| compound | space group | theory | remark | mean electron mass [electron masses] |
|---|---|---|---|---|
| hexagonal ZrCuY3S7 | P6_3mc | DFT (PBEsol) | - | 0.55 |
| monoclinic HgV2O6 (mercury(II) metavanadate) | C2/m | DFT (PBEsol) | doubtful | 4.32 |
| orthorhombic ZrLi2K2Te4 | C222 | r2SCAN meta-GGA | - | 1.06 |
| monoclinic GaCuBeTe3 | Cm | r2SCAN meta-GGA | - | 0.21 |
| tetragonal Ga2CdSiAs4 | I-42m | DFT (PBEsol) | - | 0.03 |
| tetragonal LiNaKAsS4 | I-4 | r2SCAN+rVV10 | - | 0.80 |
| monoclinic Sn2CdI6 | C2/m | r2SCAN+SOC | - | 0.42 |
| tetragonal AlY2ScN4 | I-4 | DFT (PBEsol) | - | 1.74 |
| FrLiHgS2 | I-4m2 | DFT (PBEsol) | - | 0.16 |
| orthorhombic Mg2CaS3 | Immm | DFT (PBEsol) | - | 0.44 |
| monoclinic Tl2LaAcSe3S | Pm | r2SCAN meta-GGA | - | 1.24 |
| trigonal GeGaSbSe | P3m1 | EV93 | - | 0.18 |